Computed values

[HISS] O vacancy with 2 H atoms added near the interface between orthorhombic Hf0.5Zr0.5O2(100) and amorphous SiO2, a-SiO2 side of interface 1, d = 5.7 Å (remark: one site in one model; a metastable level in HSE06; the same calculation in HSE06 missed its lab check): thermodynamic transition level (+1/0) with respect to the valence band maximum of orthorhombic Hf0.5Zr0.5O2 = 1.66 eV